First-principles data

With a collision-limit estimate on PBE0-D3(BJ), we obtain for the gas-phase reaction TaH3 → TaH2 + H (remark: not checked against measurements; spin-orbit coupling is treated only roughly) a common logarithm of an upper bound on the high-pressure-limit rate constant in s⁻¹ at 200 °C of -16.7, a common logarithm of an upper bound on the high-pressure-limit rate constant in s⁻¹ at 300 °C of -10.9 and a common logarithm of an upper bound on the high-pressure-limit rate constant in s⁻¹ at 400 °C of -6.9. With ωB97M-V/SMD//B3LYP-D4, we obtain for the solute Ti(OH)2F-OTi(OH)3 in liquid H2O (reactant state, dash marks the bond to be attacked) a Ti-O WBO (bond to leaving group) of 1.05, an IAO atomic charge at the Ti centre of 1.58 e, an intrinsic atomic orbital (IAO) charge of the departing oxygen of -0.74 e, an energy of the highest occupied molecular orbital of -11.323 eV and a LUMO level (possibly a diffuse orbital) of 0.378 eV.